Calculated properties

Q: What does ωB97M-V/SMD//B3LYP-D4 give for the attack of NH₂OH through O that cleaves the Si-N bond of Si(NH₂)₂(OH)-NHSiH₃ (cluster model of Si3N4) in water (3 further explicit waters, etchant at 1 mol/L, associative path) (remark: this method missed its lab check; no saddle was found, so a constrained structure stands in for it)?
A: The ΔG(separated reactants → TS4) at 25 °C (H transfer with Si–N bond breaking) is 51.0 kJ mol⁻¹.

Q: What does PBE0-D3(BJ)/SMD//B3LYP-D4 give for the reaction in water in which HO₂⁻ retains its O–O bond while cleaving the Zr–O bond of a Zr(OH)₃-OZr(OH)₃ cluster used to model ZrO₂ (3 further explicit waters, etchant at 1 mol/L, a path on which the metal first binds the new group) (remark: this method missed its lab check; includes the metal's uptake of water; the metal may hold too few waters; forms with a further bridge, which can be much lower, were left out)?
A: The relative Gibbs energy of TS4 (Zr-O bond breaking, 25 °C, separated reactants set to zero) is -75.7 kJ mol⁻¹ and the product-complex free energy at 25 °C, referenced to the free reactants is -87.2 kJ mol⁻¹.

Q: What does LC-ωPBE-D3(BJ)/SMD//B3LYP-D4 give for the aqueous cleavage of the Si-Si bond of SiF3-Si(GeH3)3 (a cluster model of SiGe) by OH⁻ (3 further explicit waters, etchant at 1 mol/L, associative path) (remark: this method missed its lab check)?
A: The Gibbs free energy of the fourth transition state (H transfer) relative to the separated reactants at 25 °C is -22.9 kJ mol⁻¹ and the product-complex free energy at 25 °C, referenced to the free reactants is -155.1 kJ mol⁻¹.

Task: estimate the ωB97M-V/C-PCM//B3LYP-D4 result for the HF-mediated cleavage, with H₃PO₄, of the Si–O bond in the SiO_xN_y cluster Si(NH₂)₃–OSiH₃ in aqueous solution (3 further explicit waters, etchant at 1 mol/L, its parts already together, associative path) (remark: this method missed its lab check).
Answer: Gibbs energy of TS4 with respect to the separated reactants at 25 °C, step with Si-O bond formation and H transfer -19.8 kJ mol⁻¹, ΔG(INT4) vs. separated reactants (adduct, 25 °C) -130.6 kJ mol⁻¹, Gibbs energy of the fifth transition state relative to the separated reactants (Si-O breaks and 2 H transfers, 25 °C) -28.2 kJ/mol and product-complex free energy at 25 °C, referenced to the free reactants -74.4 kJ mol⁻¹

Q: What does PBE0-D3(BJ)/SMD//B3LYP-D4 give for the aqueous cleavage of the Si-O bond of SiF-O at a corner of the prism Si6O9, on the edge between its two triangles, whose other corners bear H (a cluster model of SiO2) by HF2⁻ (3 further explicit waters, etchant at 1 mol/L, associative path) (remark: this method missed its lab check)?
A: The relative Gibbs energy of TS4 (Si-O bond breaking, 25 °C, separated reactants set to zero) is 14.3 kJ mol⁻¹ and the product-complex free energy at 25 °C, referenced to the free reactants is -9.3 kJ mol⁻¹.

Q: What does ωB97M-V/C-PCM//B3LYP-D4 give for the breaking of the Al-P bond in a cluster model of AlP, AlCl₂(H₂O)-PH₂, on reaction with H₃PO₄ in the aqueous phase (3 further explicit waters, etchant at 1 mol/L, a path on which the metal first binds the new group) (remark: this method missed its lab check; no saddle was found, so a constrained structure stands in for it; in ωB97M-V/SMD it lies below a neighboring minimum, so is no barrier from that side; includes the metal's uptake of water; the metal may hold too few waters)?
A: The relative Gibbs energy of TS4 (Al-P bond breaking, 25 °C, separated reactants set to zero) is -118.2 kJ mol⁻¹.

Q: What does ωB97M-V/SMD//B3LYP-D4 give for aqueous hydrolysis of the silicon–nitrogen bond by H2O in silicon nitride modeled as the SiF₃-NHSiF₃ cluster (3 further explicit waters, in pure water, associative path) (remark: this method missed its lab check)?
A: The relative Gibbs energy of TS4 (Si-N bond breaking, 25 °C, separated reactants set to zero) is -5.0 kJ mol⁻¹ and the product-complex free energy at 25 °C, referenced to the free reactants is -24.6 kJ mol⁻¹.

Task: estimate the LC-ωPBE-D3(BJ)/SMD//B3LYP-D4 result for the aqueous-phase reaction SiF₃-Si(SiH₃)₂GeH₃ + HF₂⁻ (Si–Si cleavage, SiGe cluster model) (3 further explicit waters, etchant at 1 mol/L, associative path) (remark: this method missed its lab check; in ωB97M-V/SMD it lies below a neighboring minimum, so is no barrier from that side).
Answer: Gibbs free energy of the fourth transition state (H transfer) relative to the separated reactants at 25 °C 13.1 kJ mol⁻¹